Calculated properties

1. pristine Ru(0001), H2O adsorbed on a full inhibitor layer of 1,3-dimethylimidazol-2-ylidene (bound by IMe → C5H7N2* + ½ H2; 3.8 per nm²), simulation cell cross-section 1.57 nm²: transition-state theory on rev-vdW-DF2//r2SCAN+rVV10 (remark: r2SCAN+rVV10 missed its lab check on layers' densities and losses; may be too slow, as its settled product isn't used) Arrhenius activation energy of molecular desorption (250 °C) 0.34 eV, log10 of the rate constant of molecular desorption in s⁻¹ (150 °C) 11.1, log10 of the rate constant of molecular desorption in s⁻¹ (250 °C) 11.9, log10 of the rate constant of molecular desorption in s⁻¹ (350 °C) 12.4, log10 of the rate constant of molecular desorption in s⁻¹ (450 °C) 12.8
2. bare TiN(100), MoO2Cl2 adsorbed on a full inhibitor layer of hexafluoroacetylacetone (enol) (bound by Hhfac → C5HO2F6* + ½ H2; 2.8 per nm²), less one molecule per cell,, 1.78 nm² cell: transition-state theory on r2SCAN+rVV10 (remark: not checked against measurements; its electronic state is in doubt; with estimated vibrations) Arrhenius activation energy of molecular desorption (400 °C) 2.90 eV, log10 of the prefactor of molecular desorption in s⁻¹ (400 °C) 19.1, log10 of the rate constant of molecular desorption in s⁻¹ (250 °C) -8.9, log10 of the rate constant of molecular desorption in s⁻¹ (400 °C) -2.6, log10 of the rate constant of molecular desorption in s⁻¹ (550 °C) 1.3
3. amorphous HfO2 with 6.7 OH per nm², GeCl4 adsorbed, 1.19 nm² cell: transition-state theory on r2SCAN+rVV10 (remark: not checked against measurements; one patch of a glass that a learned potential made) Arrhenius activation energy of molecular desorption (250 °C) 1.24 eV, log10 of the prefactor of molecular desorption in s⁻¹ (250 °C) 17.8, log10 of the rate constant of molecular desorption in s⁻¹ (150 °C) 3.0, log10 of the rate constant of molecular desorption in s⁻¹ (250 °C) 5.8, log10 of the rate constant of molecular desorption in s⁻¹ (350 °C) 7.8, log10 of the rate constant of molecular desorption in s⁻¹ (450 °C) 9.1
4. methylated amorphous SiO₂ with 2.8 × 10¹⁴ Si-CH₃/cm² and 1.4 × 10¹⁴ OH/cm² (SiOCH model), bis(hexafluoroacetylacetonato)copper adsorbed on a full inhibitor layer of (dimethylamino)trimethylsilane (bound by SiMe3(NMe2) + H* → SiC3H9* + C2H7N; 0.7 per nm²), simulation cell cross-section 1.45 nm²: transition-state theory on HSE06-D3(BJ)//r2SCAN+rVV10 (remark: not checked against measurements; crowded by its periodic images; one patch of a glass that a learned potential made; the slab may have a lower form; with estimated vibrations) Arrhenius activation energy of molecular desorption (250 °C) 0.76 eV, log10 of the rate constant of molecular desorption in s⁻¹ (150 °C) 9.5, log10 of the rate constant of molecular desorption in s⁻¹ (250 °C) 11.2, log10 of the rate constant of molecular desorption in s⁻¹ (350 °C) 12.4
5. pristine W(110), tetrakis(dimethylamido)molybdenum adsorbed on a full inhibitor layer of aniline (bound by aniline → C6H6N* + ½ H2; 2.7 per nm²), less one molecule per cell,, simulation cell cross-section 1.48 nm²: transition-state theory on r2SCAN+rVV10 (remark: not checked against measurements; its electronic state is in doubt; with estimated vibrations) Arrhenius activation energy of molecular desorption (250 °C) 0.83 eV, log10 of the prefactor of molecular desorption in s⁻¹ (250 °C) 18.6, log10 of the rate constant of molecular desorption in s⁻¹ (150 °C) 8.7, log10 of the rate constant of molecular desorption in s⁻¹ (250 °C) 10.6, log10 of the rate constant of molecular desorption in s⁻¹ (350 °C) 11.9
6. amorphous MoO3 with 4.1 OH per nm² (a model of molybdenum's native oxide), carrying the product of O-H* + Ru(EtCp)2 → O-Ru(EtCp)* + EtCpH, H2 adsorbed, 1.46 nm² cell: transition-state theory on HSE06-D3(BJ)//r2SCAN+rVV10 (remark: not checked against measurements; one patch of a glass that a learned potential made; the reference surface relaxed to a lower form) Arrhenius activation energy of molecular desorption (250 °C) 0.03 eV, log10 of the rate constant of molecular desorption in s⁻¹ (150 °C) 12.2, log10 of the rate constant of molecular desorption in s⁻¹ (250 °C) 12.3, log10 of the rate constant of molecular desorption in s⁻¹ (350 °C) 12.3, log10 of the rate constant of molecular desorption in s⁻¹ (450 °C) 12.3
7. pristine Cu(110), HfCl4 adsorbed on a full inhibitor layer of aniline (bound by aniline → C6H6N* + ½ H2; 3.7 per nm²), simulation cell cross-section 1.08 nm²: transition-state theory on optB88-vdW//r2SCAN+rVV10 (remark: not checked against measurements; with estimated vibrations) Arrhenius activation energy of molecular desorption (250 °C) 0.61 eV, log10 of the rate constant of molecular desorption in s⁻¹ (150 °C) 10.1, log10 of the rate constant of molecular desorption in s⁻¹ (250 °C) 11.5, log10 of the rate constant of molecular desorption in s⁻¹ (350 °C) 12.4